Computed values

Crystal & Space group & System & Functional & Remark & a$_{iso}$(⁷³Ge) [MHz] & Anisotropic ⁷³Ge hyperfine coupling constant b (A∥ = a + 2b) [MHz] \\
\hline
diamond-cubic Ge & Fd-3m & Cu on Ge's site, at the measured lattice, charge 0, spin 1/2, about Cs symmetry, nucleus: Ge with 4 Ge at 2.45 to 2.48 Å, 3.95 Å from the atom with the most spin, mean of 2 alike & HSE06 & probably depends on the cell's size; sensitive to the k-mesh; the isotropic part lacks core polarization & -3.04 & -1.12 \\